Computed values

amorphous HfO2 with 6.7 OH per nm², reaction O-H* + Y(MeCp)3 → O-Y(MeCp)2* + MeCpH (Y(MeCp)3 = tris(methylcyclopentadienyl)yttrium) at a full inhibitor layer of (dimethylamino)trimethylsilane (bound by SiMe3(NMe2) + H* → SiC3H9* + C2H7N; 2.5 per nm²), 1.19 nm² cell, gas at 10 Pa; transition-state theory on HSE06-D3(BJ)//r²SCAN+rVV10 (remark: not checked against measurements; a surface atom is drawn up, over an unknown barrier; an unconfirmed saddle; one patch of a glass that a learned potential made; with estimated vibrations); Arrhenius activation energy for reaction from the adsorbed state (250 °C): 2.56 eV; log10 of the forward rate constant from the adsorbed state (s⁻¹) at 250 °C: -13.5; log10 of the reverse rate constant in s⁻¹ at 250 °C: 6.4; log10 γ (γ = reaction probability per collision) at 250 °C: -23.1